an O vacancy with 2 N in place of 2 O beside it near the interface of orthorhombic Hf0.5Zr0.5O2(100) on amorphous Al2O3, 0.0 Å into the amorphous Al2O3 from interface 1 by HSE06 (remark: one site in one model; involves a charge at which two N have bonded as N2 or its anion; the defect moves or rebonds away from this site; a nearby site is lower; a lower state of another sort isn't counted; includes a wider rearrangement of the stack; its depth differs with its charge; this method missed its lab check) => transition level above valence band of orthorhombic Hf0.5Zr0.5O2 (+6/+4) 2.33 eV
Hf at the Si site near the interface of orthorhombic Hf0.5Zr0.5O2(100) on a-SiO2, 2.1 Å into the amorphous SiO2 from interface 2, at a site bonded to 4 O by HSE06 (remark: one site in one model; a metastable level; includes a wider rearrangement of the stack; not converged with the cell's size; this method missed its lab check) => transition level above valence band of orthorhombic Hf0.5Zr0.5O2 (+1/0) 1.68 eV, transition level below conduction band of orthorhombic Hf0.5Zr0.5O2 (+1/0) 3.89 eV, transition level above valence band of amorphous SiO2 (+1/0) 2.18 eV, transition level below conduction band of amorphous SiO2 (+1/0) 5.29 eV